Relaxed structures from a DFT study of the aqueous cleavage of the Si-Ge bond of Si(GeH3)(OH)2-GeH3 (a cluster model of SiGe) by OH⁻; 2 further explicit waters

They can include metastable forms and fragments. Learned potentials proposed many of the starting structures.

The reactants' complex (2 Ge, 13 H, 5 O and 1 Si atoms, charge -1, singlet), relaxed in B3LYP-D4 in a continuum of water:
21
pbc="F F F"
O 1.227 0.836 -0.9
Si 0.492 -0.077 0.294
O -1.061 0.25 0.506
Ge 1.79 0.405 2.261
Ge 0.784 -2.388 -0.332
O -1.735 1.899 2.463
O -2.465 0.27 -1.701
O -0.215 0.51 -3.227
H 0.802 0.751 -1.791
H -1.469 1.278 1.718
H 1.369 -0.488 3.454
H 1.617 1.871 2.735
H 3.31 0.181 2.067
H 2.268 -2.795 -0.522
H 0.203 -3.377 0.712
H 0.076 -2.722 -1.673
H -0.895 2.182 2.852
H -1.968 0.283 -0.818
H -3.001 1.077 -1.707
H -0.039 -0.357 -3.623
H -1.09 0.41 -2.769

The products' complex (2 Ge, 13 H, 5 O and 1 Si atoms, charge -1, singlet), relaxed in B3LYP-D4 in a continuum of water:
21
pbc="F F F"
O -3.083 -1.085 0.518
Si -1.465 -0.725 0.299
O -0.971 -0.845 1.89
Ge -0.49 -2.527 -0.949
Ge 2.472 1.034 0.759
O -1.167 0.675 -0.381
O 0.363 0.822 -2.53
O -0.964 2.85 1.112
H -3.636 -1.051 -0.276
H -0.086 -0.499 2.082
H -0.758 -3.915 -0.311
H 1.047 -2.41 -1.088
H -1.045 -2.61 -2.393
H 3.936 1.08 1.236
H 2.243 -0.231 -0.082
H 1.544 1.009 1.988
H 2.168 2.282 -0.084
H -0.209 0.756 -1.707
H 1.256 0.62 -2.215
H -0.119 2.754 1.575
H -1.037 2.017 0.555

An intermediate (2 Ge, 13 H, 5 O and 1 Si atoms, charge -1, singlet), relaxed in B3LYP-D4 in a continuum of water:
21
pbc="F F F"
O 0.481 -2.486 -0.579
Si 0.04 -0.876 -0.283
O -1.029 -0.128 -1.383
Ge 0.703 0.248 1.749
Ge -1.972 -1.907 1.02
O 1.428 -0.189 -1.134
O 2.014 2.445 -0.905
O -0.751 2.677 -1.465
H 1.345 -2.566 -1.014
H -1.963 -0.354 -1.262
H -0.301 1.385 2.079
H 2.114 0.901 1.815
H 0.623 -0.716 2.963
H -3.065 -2.669 0.18
H -2.877 -0.957 1.886
H -1.584 -3 2.077
H 1.415 -0.329 -2.094
H 1.851 1.465 -0.959
H 2.232 2.602 0.026
H 0.204 2.747 -1.25
H -0.907 1.708 -1.468

An intermediate (2 Ge, 13 H, 5 O and 1 Si atoms, charge -1, singlet), relaxed in B3LYP-D4 in a continuum of water:
21
pbc="F F F"
O -0.14 0.62 1.335
Si -1.344 0.216 0.29
O -1.042 -1.255 -0.377
Ge -3.479 0.103 1.332
Ge 2.148 1.318 -1.907
O 1.593 -1.366 1.957
O 1.601 -1.774 -0.762
O -1.461 1.42 -0.831
H 0.486 -0.089 1.64
H 1.757 -1.617 1.017
H -3.491 -0.971 2.441
H -4.592 -0.255 0.324
H -3.857 1.45 1.984
H 0.753 2.089 -2.151
H 2.724 2.457 -0.942
H 2.819 1.918 -3.23
H -0.105 -1.512 -0.575
H 1.943 -2.479 -1.333
H 1.886 -0.909 -1.184
H -0.644 1.674 -1.314
H 2.445 -1.04 2.285
